Calculated properties

* reaction MoH2Cp2* → MoH2(Cp)* + (Cp)* on Mo(321) precovered with 6.6 CO per nm², in-plane cell area 1.67 nm²: r2SCAN+rVV10//rev-vdW-DF2 (remark: the same calculation in rev-vdW-DF2 missed its lab check on clean surfaces' barriers; the barrier may be too high, as the path starts above the reactants' lowest state) transition-state energy relative to the gas-phase reactant -3.24 eV, change in transition-state energy from the clean surface, with both energies relative to the gas 1.82 eV
* reaction Ru(cod)(CO)3* → Ru(CO)3* + cod* on Ru(0001) precovered with 7.5 O per nm², 1.59 nm² cell, cod: 1,5-cyclooctadiene: r2SCAN+rVV10//rev-vdW-DF2 (remark: the same calculation in rev-vdW-DF2 missed its lab check on clean surfaces' barriers; the barrier may be far too high, as the path may not begin at the reactant's lowest pose; only an estimate, as no saddle converged) transition-state energy relative to the gas-phase reactant -1.21 eV, change in transition-state energy from the clean surface, with both energies relative to the gas 1.36 eV
* the reaction cyclo[CH2CH2CH2CH2CH2CH2CH2CH2]* → cyclo[CH2CH2CH2CH2CH2CH2CH2CH]* + H* on Ir(100): RPBE//rev-vdW-DF2 transition-state energy relative to the gas-phase reactant 0.84 eV